We ran PBE on a (010)-oriented surface of beta-Ga$_2$Se$_3$ (5.8 Å film) and found that its EA is 3.98 eV.
When Bi$_4$GeSnTe$_8$ (space group Cm) is calculated with SevenNet-l3i5+D3(BJ) (machine-learned potential), the minimum optical phonon frequency ω$_{min}$ at the Γ point (imaginary modes negative) is 29.96 1/cm.